First-principles data

clean m-ZrO2(-111), surface Zr atom (bonded to 7 O; 1.4 Å below the adsorbate-free surface's top heavy atom) beside reacted ClF3 (split into ClF (on O and Zr) and 2 × F (on Zr)), coverage 0.75 per nm² | r²SCAN ΔSCF on r²SCAN+rVV10 geometries (remark: its lab check passed, but had no case like this; other products may be lower; less sure for a transition metal in a compound) | Zr 3d5/2 CLS relative to the substrate component 0.04 eV | Zr 3d5/2 initial-state shift vs. the substrate line -0.02 eV | core-hole screening contribution to the Zr 3d5/2 BE shift relative to the substrate signal 0.06 eV